DFT results

We ran PBEsol+D3(BJ) on Zn at the Ga position (site 2 of 3) in GaInN2 (Pm, no. 6) (substitution level 1/6) (remark: doubtful) and found that its cell spin magnetic moment is 0.000 μB and its highest spin magnetic moment among all atomic sites is 0.000 μB.
We ran GGA-PBEsol on N substituting for O in UO2 (Fm-3m) (1 in 16) and found that its cell spin magnetic moment is 15 μB and its highest spin magnetic moment among all atomic sites is 1.562 μB.
We ran optPBE-vdW on Sb at the Si position in SSeSi (Cmmm, no. 65) (substitution level 1/8) (remark: doubtful) and found that its cell spin magnetic moment is 0.168 μB and its highest spin magnetic moment among all atomic sites is 0.030 μB.
When Sn substituting for Ga in GaVO4 (Cmcm) (1 in 6) is calculated with GGA-PBEsol, the cell spin magnetic moment is 0.994 μB and the highest spin magnetic moment among all atomic sites is 0.121 μB.
When a neutral Ge vacancy defect in Co3Ga2Ge (Cmmm, no. 65) (24-atom supercell) is calculated with HISS (remark: doubtful), the cell spin magnetic moment is 15.56 μB.
We ran TASK on a neutral W vacancy (site 2 of 2) in Mn3WO6 (R-3) (40-atom cell) (remark: not the ground state) and found that its cell spin magnetic moment is 54 μB and its highest spin magnetic moment among all atomic sites is 4.502 μB.
We ran GGA-PBEsol on Cr at the Mn position (8-fold site) in Mn2Se3V (Pm, no. 6) (substitution level 1/8) (remark: doubtful: the moment doesn't fit the electron count, so bands are partly filled on this k-mesh) and found that its cell spin magnetic moment is 0.617 μB and its highest spin magnetic moment among all atomic sites is 3.718 μB.
We ran r2SCAN+D4 on a neutral Na vacancy in KNaAl2Si2 (P4mm) (48-atom cell) (remark: doubtful) and found that its cell spin magnetic moment is 0.498 μB and its highest spin magnetic moment among all atomic sites is 0.041 μB.
When Ir at the Mg position in wurtzite-stannite Cu2MgS4Si (substitution level 1/4) is calculated with TASK, the cell spin magnetic moment is 1 μB and the highest spin magnetic moment among all atomic sites is 0.643 μB.
We ran r²SCAN on Y substituting for W in NiWO4 (P2/c) (1 in 4) (remark: not the ground state) and found that its cell spin magnetic moment is 5 μB and its highest spin magnetic moment among all atomic sites is 1.627 μB.
When a neutral Ba interstitial in BaPbOsO6 (P312) (27-atom cell) is calculated with PBEsol+SOC (remark: doubtful: the moment doesn't fit the electron count, so bands are partly filled on this k-mesh), the cell spin magnetic moment is 1.523 μB, the highest spin magnetic moment among all atomic sites is 0.318 μB and the highest atom-resolved orbital moment mL in absolute value is 0.077 μB.
When a neutral H interstitial defect in F6SnTi (C2/c, no. 15) (48-atom supercell) is calculated with r²SCAN, the cell spin magnetic moment is 1 μB and the highest spin magnetic moment among all atomic sites is 0.378 μB.